Calculated properties

Compound  Space group  System  Theory  Electron work function [eV]
uranium aluminum silicide (U4Al7Si5)  #139  (001)-oriented surface, outermost layer Si, subsurface 3 Al  r²SCAN  3.46